At the r2SCAN level, Bi substituting for Sb in Ag3SbSe3 (R-3) (1 in 4) shows a substitutional energy of -0.46 eV.
According to PBEsol, a La-for-Y substitution (next to 3 Ca, 12 Mg and 1 Y) in trigonal CaMg8Y3 intermetallic (P3m1) (1 out of 9) has a substitutional energy of -0.06 eV.